Calculated properties

pristine Ru(0001), O atom (bonded to C; one of 3 alike) of intact adsorbed Cr(CO)6, adsorbate coverage of 0.99 per nm² by PBEsol ΔSCF on r2SCAN+rVV10 geometries (remark: not checked against measurements; at best metastable, as a reacted form is lower; a charge-transfer final state, so the main line may lie higher) → BE(O 1s) + Φ(adsorbate-free surface) − BE(O 1s, O bonded to C in Cr(CO)6 gas) -1.95 eV
α-cristobalite SiO2(101) slab with single (Q3) silanols at a coverage of 4.9 nm⁻², O atom (in C8H21HfN2O2; bonded to C and Hf) of the adsorbed product of the step O-Hf(NEtMe)3* + glycol → O-Hf(NEtMe)2(OCH2CH2OH)* + HNEtMe (earlier: Hf(NEtMe)4 binds at O-H and loses NEtMe as HNEtMe), adsorbate coverage of 0.61 per nm² by HSE06 ΔSCF on r2SCAN+rVV10 geometries (remark: not checked against measurements; the product may have lower forms) → core-level O 1s binding-energy shift (relative to O bonded to H and C in gaseous glycol, a mean over 2 such atoms) -1.98 eV
amorphous InGaZnO_x (In/Ga/Zn molar ratio 3/2/1), O atom (of a hydroxyl; neighbours Ga at 1.92 Å (which has 4 O), In at 2.17 Å (6 O), In at 2.46 Å (6 O); H at 0.998 Å; 1.0 Å from the defect) at interstitial H (charge +1; as a hydroxyl; nearest metals Ga at 2.5 Å, In at 2.6 Å, Ga at 2.6 Å, In at 2.7 Å and In at 2.8 Å) by HSE06 ΔSCF on r2SCAN geometries (remark: a learned potential made the glass; without the cell's charged background, about 0.2 eV higher per unit of positive charge) → ΔE_B(O 1s) with respect to the pristine-film O average 1.46 eV
Cu2 O1 (Pn-3m), Cu monovacancy neighboring O-site Cl (V_Cu–Cl_O), charge 0, atom: O with 3 Cu at 1.81 Å, 1.7 Å from the defect by HSE06 ΔSCF on r2SCAN geometries (remark: such values missed their lab check) → change in oxygen 1s binding energy from its perfect-crystal value -1.45 eV
rhombohedral LaAlO3 (R-3c), vacancy of Al next to interstitial H, charge -2, atom: O with 1 Al at 1.81 Å and 4 La at 2.39 to 2.77 Å, 2.0 Å from the defect by r2SCAN ΔSCF (remark: such values missed their lab check) → change in oxygen 1s binding energy from its perfect-crystal value -1.11 eV, O 1s BE shift due to initial-state effects, relative to the perfect lattice -0.93 eV, screening contribution to the O 1s binding-energy shift with respect to the pristine crystal -0.18 eV
amorphous oxide of Ga and Zn in the atomic ratio 1:2, O atom (of a hydroxyl; neighbours Ga at 1.88 Å (which has 4 O), Zn at 1.98 Å (4 O); H at 1.037 Å; 1.04 Å from the defect) at interstitial H (charge +1; as a hydroxyl; nearest metals Ga at 2.3 Å, Zn at 2.4 Å, Ga at 2.4 Å, Ga at 2.6 Å and Zn at 2.7 Å) by HSE06 ΔSCF on r2SCAN geometries (remark: a learned potential made the glass; without the cell's charged background, about 0.2 eV higher per unit of positive charge) → ΔE_B(O 1s) with respect to the pristine-film O average 1.29 eV
O4 Si1 Zr1 (I41/amd), interstitial H atom neighboring Si-site Al (H_i–Al_Si), charge 0, atom: O with 1 H at 0.99 Å, 1 Al at 1.80 Å and 2 Zr at 2.23 to 2.42 Å, 1.0 Å from the defect by HSE06 ΔSCF on r2SCAN geometries (remark: such values missed their lab check) → change in oxygen 1s binding energy from its perfect-crystal value 1.77 eV
clean h-La2O3(0001) surface, O atom (in OH; bonded to H, and to 3 La of the surface; donating an H bond to O) of reacted H2O2 (split into 2 × OH (on La)), adsorbate coverage of 0.83 per nm² by r2SCAN ΔSCF on r2SCAN+rVV10 geometries (remark: not checked against measurements; other products may be lower; a little less sure, as it converged slowly) → ΔBE(O 1s) vs. O bonded to H and O in H2O2(g) -5.74 eV, O 1s final-state shift referenced to the O bonded to O and H in H2O2(g) -2.97 eV
amorphous oxide of In and Zn in the atomic ratio 5:1, O atom (neighbours In at 2.07 Å (which has 5 O), In at 2.09 Å (5 O), In at 2.12 Å (5 O)), no defects, quench #7 by LAK ΔSCF on r2SCAN geometries (remark: not checked against measurements; a learned potential made the glass) → ΔE_B(O 1s) with respect to the pristine-film O average 0.19 eV
zircon-type HfSiO4, Hf monovacancy neighboring Si-site P (V_Hf–P_Si), charge -3, atom: O with 1 P at 1.50 Å and 1 Hf at 2.09 Å, 1.5 Å from the defect by PBEsol ΔSCF on r2SCAN geometries (remark: such values missed their lab check) → change in oxygen 1s binding energy from its perfect-crystal value -0.58 eV
hydroxylated m-HfO2(001) slab with 7.6 bridge-bonded OH per nm² of surface, O atom (bonded to C, and to Hf of the surface) of intact adsorbed HCOOH, adsorbate coverage of 0.95 per nm² by r2SCAN ΔSCF on r2SCAN+rVV10 geometries (remark: not checked against measurements; at best metastable, as a reacted form is lower) → O 1s binding energy minus that of O bonded to C in gaseous HCOOH -0.68 eV, O 1s BE shift, initial-state part (reference: O bonded to C in gas-phase HCOOH) 1.06 eV, final-state component ΔE_final of the O 1s shift from O bonded to C in HCOOH gas -1.74 eV
non-crystalline Al2O3 layer over a non-crystalline InGaZn4O7 underlayer, O atom (bonded to 3 Al at 1.81 to 1.87 Å; 2.6 Å from the defect's centre; 1.5 Å into the amorphous Al2O3 from the interface) at an O vacancy with added F (charge +1; 1.0 Å into the amorphous InGaZn4O7 from the interface) in a stack by HSE06 ΔSCF (remark: atoms' shifts narrowly missed their lab check; one small model of the interface; includes a wider rearrangement of the stack) → O 1s binding energy shift relative to the average inside the defect-free amorphous Al2O3 0.91 eV
amorphous InGaZnO_x (In/Ga/Zn molar ratio 5/1/6), O atom (neighbours Zn at 1.85 Å (which has 3 O), Ga at 1.85 Å (4 O), Zn at 2.00 Å (4 O), Zn at 2.40 Å (4 O); 3.93 Å from the defect) at an O vacancy (charge +2; the missing O was bonded to 1 In and 3 Zn; nearest metals Zn at 2.2 Å, In at 2.3 Å, Zn at 2.3 Å, Zn at 2.9 Å and Zn at 3.7 Å) by r2SCAN ΔSCF (remark: not checked against measurements; a learned potential made the glass; includes a lasting rearrangement of the glass; without the cell's charged background, about 0.2 eV higher per unit of positive charge) → ΔE_B(O 1s) with respect to the pristine-film O average 0.88 eV
amorphous oxide of In and Zn in the atomic ratio 1:2, O atom (of those within 4 Å) whose 1s level changes most at an O vacancy (charge +2) by HSE06 ΔSCF on r2SCAN geometries (remark: not checked against measurements; a learned potential made the glass; without the cell's charged background, about 0.2 eV higher per unit of positive charge; some sites aren't minima in HSE06; some sites include a lasting rearrangement of the glass) → average O 1s binding energy shift of 31 sites with respect to the O average in the defect-free film 0.33 eV, O 1s core-level binding energy shift relative to the O average in the defect-free film (minimum over 31 sites) -0.90 eV, O 1s BE shift vs. the defect-free film's O mean (highest of 31 sites) 1.04 eV, average O 1s binding energy of the 3 sites bonded to 2 In and 1 Zn minus the average for O in the defect-free film -0.04 eV, average O 1s binding energy of the 8 sites bonded to 2 In and 2 Zn minus the average for O in the defect-free film 0.31 eV, average O 1s binding energy of the 10 sites bonded to 1 In and 3 Zn minus the average for O in the defect-free film 0.48 eV
non-crystalline HfO2 layer over a non-crystalline InGaZn4O7 underlayer, O atom (bonded to 4 Hf at 2.05 to 2.63 Å; 1.7 Å into the amorphous HfO2 from the interface) in a stack by PBEsol ΔSCF on HSE06 geometries (remark: atoms' shifts narrowly missed their lab check; one small model of the interface) → O 1s binding energy shift relative to the average inside the amorphous HfO2 0.38 eV, initial-state component of the oxygen 1s chemical shift from the mean peak position inside the amorphous HfO2 0.31 eV, electronic relaxation contribution to the O 1s BE shift from the average over interior oxygen atoms of the amorphous HfO2 0.07 eV
hydroxylated α-Al2O3 (0001) facet with bridge-bonded OH at a surface concentration of 15.3/nm², O atom (bonded to C and Nb; accepting 2 H bonds from O; one of 5 alike) of intact adsorbed Nb(OEt)5, adsorbate coverage of 0.73 per nm² by HSE06 ΔSCF on r2SCAN+rVV10 geometries (remark: not checked against measurements) → core-level O 1s binding-energy shift (relative to O bonded to C and Nb in gaseous Nb(OEt)5) -0.86 eV